Computed values

## trigonal F<sub>6</sub>KRbZr in P312, No. 149
DFT-LDA results
remark: doubtful: it relaxed to a cell whose proportions differ from the given one's by over 8%
formation energy per atom: -3.82 eV atom⁻¹